{"formula": "gas-phase reaction GaEt3(NHMe2) → GaEt3 + HNMe2", "xc": "PBE0-D3(BJ)", "Ga-N bond distance to the departing ligand in the reactant complex [Å]": 2.174, "cumulative Wiberg-Mayer bond order of the leaving ligand to the remaining fragment": 0.40, "relaxed force constant of the breaking bond [N/m]": 74, "Σq_Bader over the atoms of the leaving ligand, reactant state [e]": 0.11, "electronic dissociation energy to unrelaxed fragments [kJ mol⁻¹]": 112}
{"formula": "gas-phase reaction GaCl2(NH2) → GaCl2 + NH2", "xc": "PBE0-D3(BJ)", "Ga-N bond distance to the departing ligand in the reactant complex [Å]": 1.783, "cumulative Wiberg-Mayer bond order of the leaving ligand to the remaining fragment": 1.02, "relaxed force constant of the breaking bond [N/m]": 329, "Σq_Bader over the atoms of the leaving ligand, reactant state [e]": -0.49, "electronic dissociation energy to unrelaxed fragments [kJ mol⁻¹]": 371}